Calculated properties

Within r2SCAN-L, SrRh2SiGe in P4/nmm is found to have a calculated band gap of 0.00 eV.